DFT results

Ga8BiAs7 (space group F-43m)
functional: r2SCAN+rVV10
density ρ: 5.70 g/cm³
cohesive energy: 3.36 eV atom⁻¹

Hf4RhHg (space group P4/mmm)
functional: GGA-PBEsol
density ρ: 14.36 g/cm³
energy relative to the most stable decomposition products: -15 meV atom⁻¹
density of states at the Fermi energy: 0.66 per eV per atom

La3SnO (space group Pm-3m)
functional: r2SCAN+rVV10
density ρ: 7.16 g/cm³
energy relative to the most stable decomposition products: -12 meV atom⁻¹
cohesive energy: 5.50 eV atom⁻¹
density of states at the Fermi energy: 0.90 per eV per atom

Mg3WO6 (space group R-3)
functional: r2SCAN+U
density ρ: 5.37 g/cm³
energy relative to the most stable decomposition products: 34 meV atom⁻¹